| Crystal | Space group | Functional | Cell volume per atom [Å3/atom] |
|---|---|---|---|
| CaTa2O4 | Pbcm, #57 | HSE | 12.5 |